Formula & Symmetry & Case & Functional & Remark & Result \\
\hline
magnesium aluminum boride (MgAlB$_{4}$) & P6/mmm, #191 & Sn$_{Mg}$ center, 1 of 4 replaced & r2SCAN+D3(BJ) & doubtful: it includes the strain energy of another functional's geometry & energy of substitution 3.32 eV \\
V2Ni9Ge & P4/mmm & neutral V vacancy, 48-atom cell & r²SCAN & - & mean outward displacement of first-shell atoms from the defect site -0.013 Å; largest displacement magnitude among host-lattice atoms 0.080 Å \\